ScNi2Si2 [#69] was studied in DFT-PBEsol, where its electronic DOS in a window of about ±0.4 eV centered on the Fermi energy equals 0.650 states/eV per atom, its GH equals 62.81 GPa, its VRH Young's modulus equals 166.1 GPa, its Poisson's ratio from the Hill-averaged bulk and shear moduli equals 0.322, its speed of sound (longitudinal, polycrystalline) equals 6.684 km/s and its transverse acoustic velocity vT in polycrystalline form equals 3.425 km/s.